r2SCAN gives hafnium incorporated on the niobium sublattice in trigonal LiNbO₃ a Hf–O nearest-neighbour bond length for charge +1 of 1.97 Å and a Hf off-site displacement, q = +1 of 0.15 Å.